Computed values

Crystal; System; Theory; Remark; Bond dissociation energy at 0 K [eV]
gas-phase dissociation triaz → CH3CHNNNCH(CH3)2 + CH3; parent molecule: the neutral radical of the 1,3-diisopropyltriazenido ligand; CCSD(T)//ωB97X-D3(BJ); not checked against measurements; 1.09
gas-phase dissociation Cu(NEt2) → Cu + NEt2; -; CCSD(T)//ωB97X-D3(BJ); not checked against measurements; 2.25
gas-phase dissociation Sc(NH2)(OEt)2 → Sc(OEt)2 + NH2; -; PBE0-D3(BJ)//ωB97X-D3(BJ); not checked against measurements; 4.09
gas-phase Sc(2-methylpropan-2-yl)Cl2 → ScCl2 + 2-methylpropan-2-yl; -; CCSD(T)//ωB97X-D3(BJ); not checked against measurements; 3.05
gas-phase dissociation YCl3(PMe3) → YCl2(PMe3) + Cl; -; ωB97M-V//ωB97X-D3(BJ); not checked against measurements; 5.83
gas-phase dissociation GeMe2(iPr) → GeMe2 + iPr; -; CCSD(T)//ωB97X-D3(BJ); "not checked against measurements; a structure keeps a stray imaginary mode"; 1.83
gas-phase dissociation SbCl2(OSiMe3) → SbCl(OSiMe3) + Cl; -; CCSD(T)//ωB97X-D3(BJ); not checked against measurements; 3.54
the gas-phase dissociation SbCl3(py) → SbCl3 + pyridine; py: pyridine; PBE0-D3(BJ)//ωB97X-D3(BJ); not checked against measurements; 0.54